Calculated properties

* rutile GeO2 [P42/mnm], Ga on Ge's site next to Si on Ge's site, charge 0, spin 1/2, about Cs symmetry, nucleus: Ge with 6 O at 1.83 to 2.05 Å, 2.05 Å from the atom with the most spin: HSE06 (remark: the isotropic part lacks core polarization) isotropic hyperfine coupling A_iso of the ⁷³Ge nucleus 4.32 MHz, ⁷³Ge axial hyperfine parameter b (defined by A∥ = a + 2b) 0.16 MHz
* diamond-cubic Ge [Fd-3m], interstitial Ti, at the measured lattice, charge +2, spin 1, about C3v symmetry, nucleus: Ge with 4 Ge at 2.44 to 2.52 Å and 1 Ti at 2.92 Å, 2.92 Å from the atom with the most spin, mean of 3 alike: r²SCAN on HSE06 geometries (remark: a mean over unlike nuclei or directions; the isotropic part lacks core polarization) isotropic hyperfine coupling A_iso of the ⁷³Ge nucleus -2.68 MHz, ⁷³Ge axial hyperfine parameter b (defined by A∥ = a + 2b) -2.21 MHz